Computed values

With DD-r2SCAN, we obtain for a monovacancy next to the O interstitial in diamond-cubic Ge (spin state with total moment 1 μB for defect charge -1 and 0 μB for defect charge -2) a (1−/2−) thermodynamic transition level above the valence band edge of 0.56 eV and a (1−/2−) thermodynamic transition level below the conduction band edge of 0.15 eV.